{"formula": "B4 zinc monoxide", "case": "V(O)–Cu(Zn), charge 0, spin 1/2, about Cs symmetry", "xc": "r²SCAN on HSE06 geometries", "remark": "this charge is never the stable one", "total spin population on the Cu atoms [electrons]": 0.62, "total spin population on the O atoms [electrons]": 0.32, "total spin population on the Zn atoms [electrons]": 0.05}
{"formula": "monoclinic hafnium(IV) oxide", "case": "Cuᵢ–Zr(Hf), charge +2, spin 1/2, about C1 symmetry", "xc": "r²SCAN on HSE06 geometries", "total spin population on the Cu atoms [electrons]": 0.57, "total spin population on the Hf atoms [electrons]": -0.01, "total spin population on the O atoms [electrons]": 0.44, "total spin population on the Zr atoms [electrons]": 0.00}